{"formula": "trigonal AuCu2", "sg": "P-3m1", "xc": "DFT-LDA", "lattice parameter along the a axis [Å]": 2.712, "unit-cell parameter c [Å]": 6.189, "density [g/cc]": 13.64, "average distance from each atom to its closest neighbor [Å]": 2.513, "shortest interatomic distance [Å]": 2.435}